Calculated properties

- As$_{4}$BaCo$_{6}$ [I4/mmm]: PBEsol+DMFT calculated band gap 0.00 eV